First-principles data

SrPbP (P4/nmm), at 3 GPa by GGA-PBEsol (remark: without LO-TO splitting) => maximum zone-center phonon frequency (no LO-TO splitting) 334 cm^-1
NbN2F4 (P-1) by HSE06+D3(BJ) => electronic density of states near the Fermi level (within about 0.2 eV) 0.210 states/eV per atom
NiCuV (No. 187) by GGA-PBEsol => lowest optical-branch frequency at the BZ center (negative for an imaginary mode) -161.0 cm^-1
HgNa2Rb2P2 (No. 166) by PET-MAD-S 1.6+D3(BJ) (machine-learned potential) (remark: without LO-TO splitting) => maximum zone-center phonon frequency (no LO-TO splitting) 343 cm^-1
rock-salt lanthanum nitride by rSCAN => computed electronic band gap 0.2 eV
AuSiAs (No. 160) by HSE => computed electronic band gap 1.4 eV
Co3FeS4 (No. 121) by PBEsol+SOC => net magnetization 0.0 μB per atom
InTlNa2Br4 (No. 10) by r²SCAN => lowest optical-branch frequency at the BZ center (negative for an imaginary mode) 27.72 cm^-1, mean clamped-ion dielectric constant 3.760, long-wavelength index of refraction (isotropic average) 1.939